Calculated properties

DD-PBE0 on HSE06 geometries run on wurtzite ZnO in P63mc, N on O's site next to a vacancy of Zn, charge -2, spin 1/2, about Cs symmetry, nucleus: Zn with 1 N at 1.91 Å and 3 O at 1.96 to 2.03 Å, 1.91 Å from the atom with the most spin finished: quadrupole coupling eQVzz/h of ⁶⁷Zn = -23.9 MHz, net spin on the atom (in its Voronoi cell) = 0.015 electrons
PBEsol on HSE06 geometries run on InGaZnO4 in P2/m, Os on Ga's site, Ga and Zn ordered in rows, charge +2, spin 1/2, about Cs symmetry, nucleus: Zn with 4 O at 1.92 to 2.05 Å, 3.26 Å from the atom with the most spin, mean of 2 alike finished: quadrupole coupling eQVzz/h of ⁶⁷Zn = 13.5 MHz, net spin on the atom (in its Voronoi cell) = 0.007 electrons